First-principles data

According to r2SCAN, Ta2NbAsP2 [Amm2, No. 38] (uniaxially strained by -1% along [001]) (remark: without LO-TO splitting) has a highest zone-center phonon of 379 cm-1.
According to PET-OMat-S+D3(BJ) (machine-learned potential), oxygen difluoride [I41/amd, No. 141] (remark: without LO-TO splitting) has a highest zone-center phonon of 946 cm-1.